Q: What does LAK on r²SCAN geometries give for an O atom (bonded to 1 In, 1 Ga and 1 Zn; 2.55 Å from the defect) at an O vacancy (charge +2; the missing O was bonded to 2 In, 1 Ga and 1 Zn; nearest metals Zn at 2.0 Å, In at 2.4 Å, Ga at 2.6 Å, In at 2.8 Å and Zn at 3.2 Å) in amorphous InGaZnO4 (cooled at 3 K/ps) (remark: such values missed their lab check; a learned potential made the glass)?
A: The quadrupole coupling C_Q of ¹⁷O is 5.73 MHz.